Simulation summary

Q: What does hybrid DFT (HSE06) give for AsSeO in I4/mmm?
A: The volume per atom is 16.2 Å³ per atom.